Simulation summary

At the rev-vdW-DF2 level, SiH2F2_ads → SiH2F_ads + F_ads on silicon-terminated TiSi2(111) with the C54 structure shows a F-Si distance in the transition state (breaking bond) of 2.17 Å, a magnitude of the transition state's imaginary frequency (rigid slab) of 167 cm-1, a net Bader charge on the adsorbate in the transition state of -0.94 e and a zero-point correction to the forward barrier of 0.01 eV. According to rev-vdW-DF2, the reaction SiClF3* → SiClF2* + F* on Ru/Si-terminated CsCl-type RuSi(110) (remark: the saddle is mainly another motion than the bond's breaking) has a F-Si distance in the transition state (breaking bond) of 1.66 Å, a magnitude of the transition state's imaginary frequency (rigid slab) of 98 cm-1, a net Bader charge on the adsorbate in the transition state of -0.43 e and a zero-point correction to the forward barrier of -0.04 eV. According to rev-vdW-DF2, the bond scission of adsorbed SiHF2 that gives SiHF* and F* on iridium (211) has a F-Si distance in the transition state (breaking bond) of 2.41 Å, a magnitude of the transition state's imaginary frequency (rigid slab) of 190 cm-1, a net Bader charge on the adsorbate in the transition state of 0.17 e and a zero-point correction to the forward barrier of -0.04 eV. At the rev-vdW-DF2 level, the bond scission of adsorbed SiF3 that gives SiF2* and F* on rhodium (111) shows a F-Si distance in the transition state (breaking bond) of 2.49 Å, a magnitude of the transition state's imaginary frequency (rigid slab) of 177 cm-1, a net Bader charge on the adsorbate in the transition state of -0.05 e and a zero-point correction to the forward barrier of -0.04 eV. At the rev-vdW-DF2 level, the dissociation of adsorbed SiF into adsorbed F and Si on the Co/Si-terminated CoSi(100) surface shows a F-Si distance in the transition state (breaking bond) of 1.86 Å, a magnitude of the transition state's imaginary frequency (rigid slab) of 135 cm-1, a net Bader charge on the adsorbate in the transition state of -0.24 e and a zero-point correction to the forward barrier of -0.04 eV. According to rev-vdW-DF2, loss of one F atom from adsorbed SiClF to the surface, forming SiCl* and F*, on Si-terminated TaSi2(10-12) (remark: the surface itself rearranges) has a F-Si distance in the transition state (breaking bond) of 2.20 Å, a magnitude of the transition state's imaginary frequency (rigid slab) of 148 cm-1, a net Bader charge on the adsorbate in the transition state of -0.75 e and a zero-point correction to the forward barrier of -0.03 eV. At the rev-vdW-DF2 level, splitting of chemisorbed SiClF into adsorbed SiCl and a fluorine adatom on Si-terminated MoSi2(112) with the tetragonal structure (remark: the saddle has no imaginary mode on a rigid slab; the surface itself rearranges) shows a F-Si distance in the transition state (breaking bond) of 1.72 Å, a net Bader charge on the adsorbate in the transition state of -0.36 e and a zero-point correction to the forward barrier of -0.02 eV.